DFT results

With AM05, we obtain for Ta$_4$W (space group R$\bar{3}$m) a DOS within ~0.2 eV of E$_F$ of 1.061 states/eV per atom. Calculations on MgLaAg$_2$ (space group R$\bar{3}$m) with LDA yield a DOS within ~0.2 eV of E$_F$ of 0.742 states/eV per atom and a Fermi velocity averaged over the Fermi surface of 4.709 10⁵ m/s. Calculations on Pt$_3$TeS$_5$ (space group Cm) (uniaxial strain ε = +1.5% along [010]) with rVV10 yield a DOS within ~0.2 eV of E$_F$ of 0.143 states/eV per atom, an E$_{strained}$ − E$_{unstrained}$ of 1.856 meV/atom and an axial stress under uniaxial loading (tensile positive) of 1.927 GPa. With HSE06, we obtain for NbSiC (space group P4/nmm) a DOS within ~0.2 eV of E$_F$ of 0.404 states/eV per atom. Calculations on strontium digallide (SrGa$_2$) (space group P6/mmm) with optB88-vdW yield a DOS within ~0.2 eV of E$_F$ of 0.467 states/eV per atom and a Fermi velocity averaged over the Fermi surface of 5.083 10⁵ m/s. With r2SCAN+rVV10, we obtain for ScNiCu (space group Cmcm) a DOS within ~0.2 eV of E$_F$ of 0.668 states/eV per atom. Calculations on AlRuAs (space group P4/nmm) with HSEsol yield a DOS within ~0.2 eV of E$_F$ of 0.135 states/eV per atom, a VRH shear modulus G of 84.49 GPa, a modulus of elasticity (Hill average) of 216.1 GPa, an elastic constant C$_{11}$ of 267.3 GPa, an elastic constant C$_{12}$ of 127.5 GPa and an elastic constant C$_{13}$ of 81.56 GPa. With r2SCAN, we obtain for VTa$_2$B$_2$ (space group P4/mbm) (fixed VMo$_2$B$_2$ cell) a DOS within ~0.2 eV of E$_F$ of 0.286 states/eV per atom. With r2SCAN, we obtain for TiPd$_2$ (space group I4/mmm) a DOS within ~0.2 eV of E$_F$ of 0.651 states/eV per atom and a Fermi velocity averaged over the Fermi surface of 3.270 10⁵ m/s. Calculations on HfZrZnGa (space group I-4m2) with PBEsol yield a DOS within ~0.2 eV of E$_F$ of 0.696 states/eV per atom, a Fermi velocity averaged over the Fermi surface of 3.996 10⁵ m/s, a VRH shear modulus G of 50.58 GPa, a modulus of elasticity (Hill average) of 133.0 GPa, an elastic constant C$_{11}$ of 176.3 GPa and an elastic constant C$_{12}$ of 80.70 GPa. Calculations on LiLaAg$_2$ (space group R$\bar{3}$m) with PBEsol yield a DOS within ~0.2 eV of E$_F$ of 0.694 states/eV per atom, a Fermi velocity averaged over the Fermi surface of 4.333 10⁵ m/s, a VRH shear modulus G of 21.05 GPa, a modulus of elasticity (Hill average) of 55.86 GPa, an elastic constant C$_{11}$ of 81.86 GPa and an elastic constant C$_{12}$ of 37.30 GPa. With PBEsol, we obtain for AuSn$_2$ (space group C2/m) a DOS within ~0.2 eV of E$_F$ of 0.416 states/eV per atom, a free-carrier plasma energy averaged over all directions of 7.250 eV and a direction-averaged ρλ of 10.13 10⁻¹⁶ Ω m². Calculations on Mg$_3$PdAl$_3$Ge$_2$ (space group P$\bar{6}$2m) with optB88-vdW yield a DOS within ~0.2 eV of E$_F$ of 0.195 states/eV per atom. Calculations on Sc$_3$As$_2$Se (space group Immm) with WC yield a DOS within ~0.2 eV of E$_F$ of 0.324 states/eV per atom. Calculations on MgLaSn$_2$ (space group P4/mmm) with rev-vdW-DF2 yield a DOS within ~0.2 eV of E$_F$ of 0.575 states/eV per atom. With r2SCAN, we obtain for Hf$_2$Pb (space group I4/mmm) a DOS within ~0.2 eV of E$_F$ of 0.437 states/eV per atom and a Fermi velocity averaged over the Fermi surface of 3.837 10⁵ m/s. With HSE06, we obtain for NaPt$_3$B (space group P6/mmm) a DOS within ~0.2 eV of E$_F$ of 0.238 states/eV per atom. With r2SCAN+SOC, we obtain for TaCu2In (space group Fm-3m) (+1% biaxial strain in the (110) plane) a DOS within ~0.2 eV of E$_F$ of 0.437 states/eV per atom and a Fermi velocity averaged over the Fermi surface of 3.517 10⁵ m/s. With r2SCAN, we obtain for ZrFe$_4$Au (space group F$\bar{4}$3m) (-1.5% isotropic strain within the (001) plane) a DOS within ~0.2 eV of E$_F$ of 0.431 states/eV per atom, a spin polarisation of the electronic states near the Fermi level of -19.33 %, a maximum spin magnetic moment on a single atom of 2.628 μB, an E$_{strained}$ − E$_{unstrained}$ of 5.096 meV/atom and an average in-plane stress (tensile positive) of -4.001 GPa. Calculations on YGe$_3$ (space group Cmcm) (uniaxial strain ε = +2% along [010]) with optB86b-vdW yield a DOS within ~0.2 eV of E$_F$ of 0.305 states/eV per atom. With HSE06, we obtain for RhPd$_2$In$_3$ (space group P4/mmm) a DOS within ~0.2 eV of E$_F$ of 0.274 states/eV per atom. Calculations on L12 TaRh$_3$ (space group Pm$\bar{3}$m) with HSE06 yield a DOS within ~0.2 eV of E$_F$ of 0.346 states/eV per atom and a Fermi velocity averaged over the Fermi surface of 7.016 10⁵ m/s. Calculations on ZrPd$_2$Au (space group I4/mmm) (under 5 GPa) with r2SCAN yield a DOS within ~0.2 eV of E$_F$ of 0.313 states/eV per atom and a Fermi velocity averaged over the Fermi surface of 6.154 10⁵ m/s. Calculations on CuSiSO$_2$ (space group Pmc2$_1$) with r2SCAN+rVV10 yield a DOS within ~0.2 eV of E$_F$ of 0.300 states/eV per atom and a spin polarisation of the electronic states near the Fermi level of -73.36 %. Calculations on Al$_2$In$_2$PAs$_3$ (space group C2/m) (+3.6% isotropic strain within the (001) plane) with HSE06 yield a DOS within ~0.2 eV of E$_F$ of 0.300 states/eV per atom, an E$_{strained}$ − E$_{unstrained}$ of 23.19 meV/atom and an average in-plane stress (tensile positive) of 4.861 GPa. Calculations on Zr2N (space group P42/mnm) (on the lattice of Ti2N) with r2SCAN yield a DOS within ~0.2 eV of E$_F$ of 0.484 states/eV per atom. With HSE12s, we obtain for layered LiMoO2 (space group R-3m) (at 2 GPa) a DOS within ~0.2 eV of E$_F$ of 0.187 states/eV per atom and a Fermi velocity averaged over the Fermi surface of 8.205 10⁵ m/s. With HISS, we obtain for B2 NiMn (uniaxial strain ε = +4.5% along [111]) a DOS within ~0.2 eV of E$_F$ of 0.124 states/eV per atom, a spin polarisation of the electronic states near the Fermi level of 99.99 %, a maximum spin magnetic moment on a single atom of 4.167 μB, an E$_{strained}$ − E$_{unstrained}$ of 19.00 meV/atom and an axial stress under uniaxial loading (tensile positive) of 10.95 GPa. Calculations on Y$_4$AsP$_2$Se (space group P2/m) with HSE06 yield a DOS within ~0.2 eV of E$_F$ of 0.197 states/eV per atom. Calculations on W$_2$MoSi (space group P4$_2$/mmc) with PBEsol yield a DOS within ~0.2 eV of E$_F$ of 0.449 states/eV per atom, a VRH shear modulus G of 145.6 GPa, a modulus of elasticity (Hill average) of 373.7 GPa, an elastic constant C$_{11}$ of 545.0 GPa, an elastic constant C$_{12}$ of 153.5 GPa and an elastic constant C$_{13}$ of 162.6 GPa. With optB88-vdW, we obtain for CaTi$_2$Ir$_2$ (space group I4/mmm) (under 7.5 GPa) a DOS within ~0.2 eV of E$_F$ of 0.805 states/eV per atom. With LDA, we obtain for TiBiS$_2$ (space group P$\bar{6}$m2) a DOS within ~0.2 eV of E$_F$ of 0.690 states/eV per atom, a Fermi velocity averaged over the Fermi surface of 4.353 10⁵ m/s and a maximum spin magnetic moment on a single atom of 0.000 μB.